PBE+U gives Mg₂CrAsO₆ (space group Cmcm, orthorhombic) a calculated gap between occupied and unoccupied bands at the sampled k-points (may overestimate the band gap, reported as 0 below 0.1 eV) of 1.03 eV.